DFT (PBEsol) predicts that Ba2SiS2Se2 (#11) has a formation energy of -1.61 eV/atom. r2SCAN+SOC predicts that CdCo2P2 (I4/mmm) (+1.5% biaxial strain in the (100) plane, other dimensions held) has a density of states within about 0.2 eV of the Fermi level of 0.642 states/eV per atom, an energy relative to the unstrained cell of 6.656 meV/atom and a mean in-plane stress, positive in tension of 5.138 GPa. DFT (r2SCAN) gives Mg3NBi (#221) a lowest optical phonon at the zone centre (negative if imaginary) of 141.8 cm⁻¹, a mean lattice thermal conductivity at 300 K of 6.868 W/(m K) and a mean lattice thermal conductivity at 300 K with a single isotope of each element of 7.003 W/(m K). AM05 gives In8P4As3Sb (#156) a formation energy of -0.17 eV/atom.